DFT results

When a film with its surfaces parallel to the (001) planes of Al₅Se₈ (about 10 Å thick, with Te for the outermost Se) is calculated with HSE (remark: doubtful), the density of states within about 0.2 eV of the Fermi level is 0.173 states/eV per atom. When Cd substituting for Zn in Zn4SnGeO8 (I-4m2) (1 in 8) is calculated with r2SCAN0, the calculated widest gap near the Fermi level is 3.627 eV and the calculated gap between filled and empty levels is 3.627 eV. We ran HSE on Ni₂AgSn(100) (Ama2) (4.4 Å film) and found that its density of states within about 0.2 eV of the Fermi level is 0.405 states/eV per atom. We ran r2SCAN+D3(BJ) on Hf₄Ta₄Te₃Se (I4mm) and found that its volume is 22.2 Å³/atom. When BaSrPdAg₃Ga₄ (I2₁2₁2₁) is calculated with HSE, the density of states within about 0.4 eV of the Fermi level is 0.428 states/eV per atom. When La₂SeF₂Cl₂ (R-3m) is calculated with PET-MAD-S 1.6+D3(BJ) (machine-learned potential), the lowest optical phonon at the zone centre (negative if imaginary) is 53.20 cm⁻¹. When V10Si6C (P-31m) is calculated with vdW-DF2, the density of states within about 0.4 eV of the Fermi level is 0.730 states/eV per atom. We ran DD-r2SCANH on Se_{S} (next to 1 Li) in K₂Li₂ThS₄ (C2/m) (1 in 16) and found that its calculated widest gap near the Fermi level is 4.439 eV and its calculated gap between filled and empty levels is 4.439 eV.